First-principles data

| formula | case | method | remark | net per-cycle Mo growth at 100 °C [atoms/nm²] | net per-cycle Mo growth at 200 °C [atoms/nm²] | net per-cycle Mo growth at 300 °C [atoms/nm²] |
|---|---|---|---|---|---|---|
| thermal ALD of Mo on Mo(110) from Mo(N(CH3)2)4, then O3, then H2 | doses: 10 Pa for 2 s then 100 Pa for 10 s then 100 Pa for 10 s, with 5 s purges | a mean-field microkinetic model on RPBE//rev-vdW-DF2 (worse than guessing on published processes) | this model missed its lab check; the model has no sink for the precursor's carbon, so any that stays limits growth; saturation is unsure, as dense layers rebuild the surface; no growth of Mo, with solid Mo4O11 favoured; that may be false, as this functional puts deposition too far uphill | 0.00 | 0.00 | 0.00 |